Simulation summary

With DFT-PBEsol, we obtain for palladium(II) selenide (PdSe) [P63/mmc, hexagonal] a density of states within about 0.2 eV of the Fermi energy of 0.482 states/eV per atom and an average vF of 4.689 10⁵ m/s.
With DFT (r2SCAN), we obtain for A15 Cr3Ru a V/N of 12.1 Å3/atom.
Calculations on Ba2PbTe3 [P-3m1] with TPSS yield a harmonic mean of the directional hole effective masses of 0.584 m_0.
Calculations on ordered ZrS1.5Se0.5 [Pm, monoclinic] with revPBE0 yield a calculated minimum vertical band gap of 2.373 eV.